Simulation summary

RPBE on r2SCAN geometries predicts that vacancy-mediated migration of Nb in cubic nickel monoaluminide (NiAl) (Pm-3m, #221) (substituting for Al, as a complex with a vacant Al site) (remark: the same calculation in r2SCAN missed its lab check; an upper bound) has an extrinsic diffusion activation energy (fixed vacancy concentration) of 1.49 eV.
PBEsol on r2SCAN geometries gives vacancy-mediated migration of In in cubic rhodium aluminide (RhAl) (Pm-3m, #221) (substituting for Rh, as a complex with a vacant Rh site) (remark: the same calculation in r2SCAN missed its lab check; may not be converged with the cell's size; an upper bound) an extrinsic diffusion activation energy (fixed vacancy concentration) of 3.15 eV.